Wulff shape of antipolar orthorhombic (Pbca) ZrO2, long axis a, with water at a chemical potential of -1.0 eV from a free molecule's energy at 0 K, built from the faces (001), (010), (011), (100), (201), (210), (211)
functional: r2SCAN+rVV10
remark: not checked against measurements
area percentage of (210) facets: 28 %